{"compound": "H/Ge(110) (H-capped everywhere but the reacting site)", "system": "band of the antisymmetric C-H stretch of CH3 bonded to Si (2 modes per cell) at the reacting site after the step SiH3CH3(g) → SiH2CH3* + H* (at two bonded surface atoms (bare Ge and bare Ge)), in-plane cell area of 1.4 nm²", "method": "DFT-PBEsol", "remark": "not checked against measurements; the product may have lower forms", "out-of-plane IR intensity per cell [km/mol]": 0.8}
{"compound": "melt-quenched amorphous InGaZnO4 (quench rate 270 K/ps)", "system": "Zn atom (bonded to 4 O; to 5 O without the defect; 3.89 Å from the defect) at an O vacancy (charge +2; the missing O was bonded to 1 In, 1 Ga and 1 Zn; nearest metals Zn at 1.7 Å, In at 2.1 Å, Ga at 2.9 Å, Zn at 3.2 Å and Zn at 3.5 Å)", "method": "HSE06 on r2SCAN geometries", "remark": "such values missed their lab check; a learned potential made the glass; includes a lasting rearrangement of the glass", "⁶⁷Zn quadrupolar coupling constant C_Q [MHz]": -21.4}
{"compound": "cobalt", "space_group": "P63/mmc", "system": "(0001) cleavage through a layer of substitutional Ga on Co sites, Ga coverage 4.78 atoms nm⁻² or 1 per 4 primitive 1×1 cells, no net cell charge, cleavage through a 1.98 Å interlayer gap, Ga on the relaxed free surface after separation", "method": "DFT-PBEsol", "q_Bader(Ga) [e]": 0.17, "d_min(Ga-Co) [Å]": 2.483, "height of gallium relative to the outermost substrate atom [Å]": 0.36, "magnetic moment on the Ga atom [μ_B]": 0.04}
{"compound": "ZnSe", "space_group": "F-43m", "system": "twin lamella three spacings thick on (111), both faces together", "method": "DFT-r2SCAN", "dilatation normal to the fault plane [Å]": 0.024, "electron potential-energy step across the fault, towards the cation face [eV]": 0.013}